formula & symmetry & method & shear modulus of elasticity [GPa] & Young's modulus (Y) [GPa] & observed \\
\hline
Y₂NiZnSi₂ & P-6m2, hexagonal & r2SCAN & 54 & 136 & - \\
BaSbO₂Cl & Cmcm, orthorhombic & r2SCAN & 23 & 60 & - \\
Hf5N2 & R-3m & r2SCAN & 92 & 234 & - \\
Na₂SO₄ & Pnma, orthorhombic & r2SCAN+rVV10 & 27 & 68 & Na2SO4 (thenardite, Fddd): shear modulus = 22.3 GPa (single crystal, 298 K, isotropic average) \\
Pt₂Al₃ & P-3m1, trigonal & r2SCAN & 85 & 219 & - \\
LaAsP & P21/c & r2SCAN+rVV10 & 44 & 109 & - \\
KNbO(P2O7) & P21/c & r2SCAN & 19 & 49 & - \\
SrCuZnF₇ & P2₁/c, monoclinic & r2SCAN+U & 26 & 69 & - \\
Y4GaN3 & P63/mmc & r2SCAN & 84 & 206 & - \\
Co₅Al₃ & Cmmm, orthorhombic & r2SCAN & 115 & 287 & - \\
Zr3C2 & R-3m & r2SCAN+rVV10 & 70 & 181 & - \\
Zr₂Si & I4/mcm, tetragonal & r2SCAN & 95 & 230 & - \\
Sc₂CoSi₂ & C2/m, monoclinic & r2SCAN & 84 & 205 & - \\
Ca3Pt3Al & Cmcm & r2SCAN & 32 & 84 & - \\
spinel Dy₂MgS₄ & - & r2SCAN & 27 & 71 & - \\
In₄GeSe₄ & Pa-3, cubic & r2SCAN+rVV10 & 17 & 43 & - \\